N on C's site with added H near the interface of nitrided SiO2 on the polar faces of 4H-SiC, 1.4 Å into the 4H-SiC from interface 1, the Si face, (0001), of 4H-SiC against nitrided SiO2 by HISS (remark: one site in one model; one charge is only metastable; the same calculation in HSE06 missed its lab check) -> transition level above valence band of 4H-SiC (-1/-2) 4.18 eV